DFT results

Compound; Case; Theory; Remark; Result
amorphous In-Ga-Zn oxide (In:Ga:Zn = 1:3:2); "O atom (bonded to 2 In and 1 Ga; 3.47 Å from the defect) at interstitial H (charge +1; as a hydroxyl; nearest metals Ga at 2.4 Å, Ga at 2.5 Å, Ga at 2.5 Å, Ga at 2.7 Å and In at 3.2 Å)"; DFT-r2SCAN; "such values missed their lab check; a learned potential made the glass"; "nuclear quadrupole coupling constant C_Q of ¹⁷O 4.13 MHz; η (EFG) 0.39"
amorphous In-Ga-Zn oxide (In:Ga:Zn = 10:1:1); "O atom (bonded to 2 In and 1 Zn; 3.17 Å from the defect) at interstitial H (charge -1; as H on metal; nearest metals In at 1.8 Å, In at 2.1 Å, Ga at 2.9 Å, In at 3.6 Å and In at 3.7 Å)"; LAK on r2SCAN geometries; "such values missed their lab check; a learned potential made the glass; usually not the lowest form at this charge"; nuclear quadrupole coupling constant C_Q of ¹⁷O 4.00 MHz
amorphous In-Ga-Zn-O (In:Ga:Zn = 2:2:1); "O atom (bonded to 4 In; 2.60 Å from the defect) at interstitial H (charge -1; as a hydroxyl; nearest metals Ga at 2.3 Å, In at 2.6 Å, In at 2.7 Å, Ga at 2.7 Å and In at 2.9 Å)"; HSE06 on r2SCAN geometries; "such values missed their lab check; a learned potential made the glass; the structure isn't a minimum in HSE06; metals trap two of the electrons, and in HSE06 such forms are almost never as stable as charge +1"; nuclear quadrupole coupling constant C_Q of ¹⁷O 1.71 MHz
amorphous ternary oxide containing gallium and zinc in a mole ratio of 1 to 1; "O atom (bonded to 2 Ga and 1 Zn; 2.89 Å from the defect) at an O vacancy holding two H (charge 0; as two H on metals; the missing O was bonded to 2 Ga and 2 Zn; nearest metals Ga at 1.9 Å, Zn at 2.3 Å, Zn at 2.7 Å, Zn at 3.0 Å and Ga at 3.0 Å)"; LAK on r2SCAN geometries; "such values missed their lab check; a learned potential made the glass"; nuclear quadrupole coupling constant C_Q of ¹⁷O 4.70 MHz
amorphous ternary oxide containing gallium and zinc in a mole ratio of 1 to 2; "O atom (bonded to 1 Ga and 3 Zn; 3.96 Å from the defect) at interstitial H (charge -1; as a hydroxyl; nearest metals Zn at 2.4 Å, Ga at 2.4 Å, Zn at 2.4 Å, Zn at 2.7 Å and Zn at 2.7 Å)"; DFT-r2SCAN; "such values missed their lab check; a learned potential made the glass; metals trap two of the electrons, and in HSE06 such forms are almost never as stable as charge +1"; "nuclear quadrupole coupling constant C_Q of ¹⁷O 2.34 MHz; η (EFG) 0.35"
amorphous ternary oxide containing indium and zinc in a mole ratio of 1 to 5; "O atom (bonded to 1 In and 2 Zn; to 1 In and 3 Zn without the defect; 2.92 Å from the defect) at an O vacancy holding two H (charge +2; as one H on metal and a hydroxyl; the missing O was bonded to 1 In and 3 Zn; nearest metals Zn at 1.9 Å, Zn at 2.2 Å, In at 2.3 Å, Zn at 2.8 Å and Zn at 3.1 Å)"; LAK on r2SCAN geometries; "such values missed their lab check; a learned potential made the glass"; nuclear quadrupole coupling constant C_Q of ¹⁷O 3.60 MHz
amorphous Ga-Zn oxide (Ga:Zn = 1:5); O atom (bonded to 4 Zn at 1.93 to 2.06 Å), defect-free, quenched sample 1; HSE06 on r2SCAN geometries; "such values missed their lab check; a learned potential made the glass"; nuclear quadrupole coupling constant C_Q of ¹⁷O 3.52 MHz
InGaZnO4 (amorphous, quench rate = 270 K/ps); "O atom (bonded to 2 In and 1 Ga; 3.13 Å from the defect) at an O vacancy (charge 0; the missing O was bonded to 2 In and 1 Ga; nearest metals Ga at 1.7 Å, In at 2.0 Å, In at 2.5 Å, Zn at 2.9 Å and In at 3.0 Å)"; LAK on r2SCAN geometries; "such values missed their lab check; a learned potential made the glass"; nuclear quadrupole coupling constant C_Q of ¹⁷O 4.19 MHz
amorphous ternary oxide containing indium and zinc in a mole ratio of 1 to 3; "O atom (bonded to 1 In and 3 Zn; 2.88 Å from the defect) at an O vacancy holding one H (charge -1; as H on metal; the missing O was bonded to 1 In and 3 Zn; nearest metals Zn at 2.0 Å, Zn at 2.1 Å, Zn at 2.4 Å, In at 2.5 Å and Zn at 3.1 Å)"; HSE06 on r2SCAN geometries; "such values missed their lab check; a learned potential made the glass; it may ionize in a larger cell; metals trap two of the electrons, and in HSE06 such forms are almost never as stable as charge +1; includes a lasting rearrangement of the glass"; nuclear quadrupole coupling constant C_Q of ¹⁷O -1.52 MHz
amorphous In-Ga-Zn-O (In:Ga:Zn = 2:1:1); O atom (bonded to 2 In and 1 Zn at 2.06 to 2.18 Å), quenched sample no. 2, free of defects; LAK on r2SCAN geometries; "such values missed their lab check; a learned potential made the glass"; nuclear quadrupole coupling constant C_Q of ¹⁷O 2.00 MHz
glassy In2O3; "O atom (bonded to 4 In; 3.28 Å from the defect) at an O vacancy holding one H (charge -1; as H on metal; the missing O was bonded to 3 In; nearest metals In at 1.4 Å, In at 1.9 Å, In at 2.3 Å, In at 3.1 Å and In at 3.8 Å)"; HSE06 on r2SCAN geometries; "such values missed their lab check; a learned potential made the glass; metals trap two of the electrons, and in HSE06 such forms are almost never as stable as charge +1"; nuclear quadrupole coupling constant C_Q of ¹⁷O 4.12 MHz
amorphous In-Ga-Zn oxide (In:Ga:Zn = 3:1:1); O atom (bonded to 3 In at 2.06 to 2.19 Å), defect-free, quenched sample 2; DFT-r2SCAN; "such values missed their lab check; a learned potential made the glass"; "nuclear quadrupole coupling constant C_Q of ¹⁷O 5.33 MHz; η (EFG) 0.80"
amorphous ternary oxide containing indium and gallium in a mole ratio of 1 to 1; "O atom (bonded to 4 In; 2.58 Å from the defect) at an O vacancy holding one H (charge +1; as H on metal; the missing O was bonded to 2 In and 1 Ga; nearest metals In at 1.8 Å, In at 2.0 Å, Ga at 2.8 Å, In at 3.6 Å and Ga at 3.7 Å)"; DFT-r2SCAN; "such values missed their lab check; a learned potential made the glass; includes a lasting rearrangement of the glass"; "nuclear quadrupole coupling constant C_Q of ¹⁷O -2.31 MHz; η (EFG) 0.45"
amorphous ternary oxide containing indium and zinc in a mole ratio of 1 to 1; "O atom (bonded to 3 In and 1 Zn; 2.89 Å from the defect) at an O vacancy holding two H (charge 0; as two H on metals; the missing O was bonded to 4 In; nearest metals In at 2.1 Å, In at 2.1 Å, In at 2.3 Å, In at 2.5 Å and In at 3.5 Å)"; LAK on r2SCAN geometries; "such values missed their lab check; a learned potential made the glass; includes a lasting rearrangement of the glass"; nuclear quadrupole coupling constant C_Q of ¹⁷O 1.31 MHz
amorphous In-Ga-Zn-O (In:Ga:Zn = 1:1:4); "O atom (bonded to 3 In and 1 Ga; to 2 In, 1 Ga and 1 Zn without the defect; 3.10 Å from the defect) at an O vacancy holding one H (charge -1; as H on metal; the missing O was bonded to 1 In and 3 Zn; nearest metals Ga at 1.5 Å, In at 1.8 Å, Zn at 2.5 Å, Zn at 2.6 Å and Zn at 3.3 Å)"; HSE06 on r2SCAN geometries; "such values missed their lab check; a learned potential made the glass; metals trap two of the electrons, and in HSE06 such forms are almost never as stable as charge +1"; nuclear quadrupole coupling constant C_Q of ¹⁷O -3.86 MHz
amorphous ternary oxide containing indium and zinc in a mole ratio of 5 to 1; "O atom (bonded to 3 In; 3.11 Å from the defect) at an O vacancy holding one H (charge +1; as H on metal; the missing O was bonded to 3 In; nearest metals In at 2.1 Å, In at 2.3 Å, In at 2.5 Å, In at 3.1 Å and In at 3.2 Å)"; LAK on r2SCAN geometries; "such values missed their lab check; a learned potential made the glass"; nuclear quadrupole coupling constant C_Q of ¹⁷O 7.70 MHz